Simulation summary

clean Rh(111) surface, surface Rh atom (bonded to H and 9 Rh, and to N of the adsorbate; 0.1 Å above the adsorbate-free surface's top heavy atom) beside the adsorbed product of the step NH2* → NH* + H* (earlier: NH2 is adsorbed alone), coverage 1.01 per nm² by r²SCAN ΔSCF on r²SCAN+rVV10 geometries (remark: the product may have lower forms) => E_B(Rh 3d5/2) (E_F = 0, calibrated to one experimental line) 307.19 eV, Rh 3d5/2 core-level shift with respect to the substrate line -0.03 eV, initial-state contribution to the substrate-referenced rhodium 3d5/2 binding-energy shift -0.20 eV, final-state contribution to the Rh 3d5/2 core-level shift relative to the substrate peak 0.17 eV
IrAl (Pm-3m), Au migration by the vacancy mechanism, on Ir's site, paired with a vacancy of Ir by PBEsol on r²SCAN geometries (remark: not checked against measurements) => solute–vacancy binding energy (positive = attractive) -0.01 eV